Within PBE+U, PbCrGeO₅ (C2/c, #15) is found to have an average volume per atom of 13.0 Å³ per atom. HfZrSi₃ (Cc, #9) (-1.2% (001) biaxial strain) was studied in DFT-r2SCAN, where its distance from silicon to the furthest atom in its first coordination sphere equals 3.092 angstrom and its (001) out-of-plane strain equals 1.420 %. Within DFT (LDA), cubic lanthanum scandium oxide is found to have a total energy with respect to the P3m1 structure of -59.24 meV atom⁻¹. Within DFT-PBEsol, InAl₂ (I4/mmm, #139) (at 12 GPa) is found to have a length of lattice vector a of 2.900 angstrom, a lattice constant c of 12.04 angstrom, a mass per unit volume of 5.537 g/cm³, a mean nearest-neighbour distance of 2.766 angstrom, a shortest In–neighbor distance in the first coordination shell of 2.900 angstrom and a distance from indium to the furthest atom in its first coordination sphere of 2.959 angstrom. Within DFT-PBE, Al3GaS6 (R3) (+2.25% uniaxial strain along [0001], other dimensions held) is found to have a static dielectric constant κ of 20.2. Cu₂ZnHfSe₄ (I4̄, #82) (+2% [001] uniaxial strain, lateral dimensions fixed) was studied in DFT-PBEsol, where its directionally averaged hole effective mass (harmonic mean) equals 0.676 m_0, its strain energy per atom equals 2.323 meV atom⁻¹ and its axial stress under uniaxial loading (tensile positive) equals 1.739 GPa. Within DFT-PBE, Pb₂InN (Cmcm, #63) is found to have an electronic density of states near the Fermi level (within about 0.2 eV) of 0.429 states/eV per atom. Within DFT-PBEsol, YAl₂N₃ (P3m1, #156) (remark: without LO-TO splitting) is found to have a top zone-centre optical mode of 773 cm⁻¹. InGaP₂ (Pmmn, #59) was studied in DFT-PBE, where its electronic density of states near the Fermi level (within about 0.2 eV) equals 0.381 states/eV per atom. Ir2PtNiSi4 (Pm) was studied in DFT-PBE, where its electronic density of states near the Fermi level (within about 0.2 eV) equals 0.182 states/eV per atom. Within r²SCAN+D3(BJ), Pt3Se2Te4 (C2/m) (C2/m order with 50% unlike pairs) is found to have an enthalpy of formation of -0.42 eV atom⁻¹. Within DFT-r2SCAN, Sc2Mn3O8 (Cmce) is found to have a net magnetization of 0.85 μ_B/atom. W₃MoO₁₂ (P4/mmm, #123) (-0.5% (001) biaxial strain) was studied in DFT-PBEsol, where its length of lattice vector a equals 7.568 angstrom, its lattice constant c equals 3.806 angstrom, its mass per unit volume equals 6.396 g/cm³, its mean nearest-neighbour distance equals 1.893 angstrom, its shortest W–neighbor distance in the first coordination shell equals 1.892 angstrom and its distance from tungsten to the furthest atom in its first coordination sphere equals 1.903 angstrom. Within PBE+D3(BJ), W₃MoS₃Se₅ (Cm, #8) (-1.6% (100) biaxial strain) is found to have an average volume per atom of 18.4 Å³ per atom. Ti₄CoNiCu₂ (P4mm, #99) (+2.4% (110) biaxial strain) was studied in EAM (force field), where its strain energy per atom equals 10.56 meV atom⁻¹ and its ⟨σ_∥⟩ (tension positive) equals 4.570 GPa. Cr₂NbMoN₄ (P3m1, #156) (+0.5% (0001) biaxial strain) was studied in vdW-DF-C09, where its electronic density of states near the Fermi level (within about 0.2 eV) equals 0.485 states/eV per atom.